DFT results

- CdSnSeTe in R3m, no. 160, 2D slab, 1 layer thick: vdW-DF-C09 (remark: doubtful) E_vac − E_CBM 4.55 eV
- Mg2HfCu9 in R-3m, Pt substituting for Cu (site 1 of 3), 1 in 36: DFT-HSE06 N(E) within ~0.4 eV of EF 0.396 states/eV per atom
- Sc5Sb2As2S in Imm2: DFT-PBEsol atomic volume 21.2 Å³/atom
- Bi2Sb4SeTe8 in C2/m, no. 12, 2D slab, 2-layer-thick film: rVV10 E_vac − E_VBM 5.07 eV
- AgCuAl3 in P-3m1, no. 164, In replacing Ag, sublattice concentration 1/8: DFT-r2SCAN N(E) within ~0.4 eV of EF 0.294 states/eV per atom
- TiCl2 in R3m, no. 160, 2D slab, 4-layer-thick film: DFT (LDA) CBM effective mass 1.30 m₀
- LaCoC2 in Amm2, Rh substituting for Co, 1 in 8: PBEsol+DMFT largest long-lived d-shell local moment in the paramagnetic state 0.186 Bohr magnetons, max. instantaneous d moment 1.451 Bohr magnetons
- Pd2Al (100) surface in I4/mmm, no. 139, 13.2 Å slab: r2SCAN+rVV10 (remark: doubtful) N(E) within ~0.2 eV of EF 0.373 states/eV per atom
- TiPdCuIn in F-43m, no. 216, neutral Ti antisite on the Pd site, 32 atoms per supercell: DFT-r2SCAN N(E) within ~0.4 eV of EF 0.658 states/eV per atom
- Ag4Cu (110) surface in Pmmm, no. 47, 4.5 Å slab: DFT-PBEsol WF 4.74 eV
- SrFe2P4 in I4/mmm, no. 139, neutral P antisite on the Fe site, 28-atom cell, chemical potentials of the pure elements: DFT-r2SCAN E_form 2.66 eV
- AuCrTe2 (10-10) surface in R-3m, no. 166, 10.3 Å slab: DFT-HSE06 (remark: doubtful: this k-mesh is coarse for a metal) WF 5.03 eV
- rhombohedral Bi2Se3 in R-3m: SCAN0 computed largest gap near EF 1.635 eV, computed E_LUMO − E_HOMO 1.635 eV; vs observed: band gap = 0.27 eV (tetradymite, 298 K)
- tetragonal CsSrCl3 (100) surface, 15.5 Å slab: DFT-r2SCAN E_vac − E_CBM 1.71 eV
- CsNaPH in P3m1, (11-20) surface, 20.3 Å film: DFT-HSE06 E_vac − E_CBM 1.68 eV
- Sc2Ir6B in Fm-3m, no. 225, Nb replacing Sc, sublattice concentration 1/8: DFT-PBEsol N(E) within ~0.4 eV of EF 0.409 states/eV per atom